Simulation summary

Within PBEsol on HSE06 geometries, K on Ga's site in wurtzite GaN (P63mc) (charge -1, spin 1/2, about Cs symmetry, nucleus: Ga with 4 N at 1.93 to 1.94 Å, 1.94 Å from the atom with the most spin, mean of 2 alike) is found to have a quadrupole coupling eQVzz/h of ⁶⁹Ga of 12.4 MHz and a net spin on the atom (in its Voronoi cell) of -0.004 electrons.